Q: What does r²SCAN+rVV10 give for the etch step (*O)SiF3 + Cl2(g) → *OCl + SiClF3(g) (Cl2 breaking the last Si-O back bond; once the site has reacted with 2 HF) on amorphous SiO2 with 4.1×10¹⁴ F atoms/cm² (Si site, starting bonds (Å): F 1.56, F 1.57, F 1.57, O 1.60, cell 1.45 nm²) (remark: this method missed its lab check on barriers; a lower path may exist; one patch of a glass that a learned potential made; one site of one small amorphous model; the surface is metastable, as it has a lower form)?
A: The Ea from the adsorbed state is 2.99 eV, the ETS relative to the separated reactants is 2.74 eV, the activation energy of the reverse reaction, measured from the adsorbed products is 1.28 eV and the overall barrier including desorption (largest rise from any state to a later one) is 2.99 eV.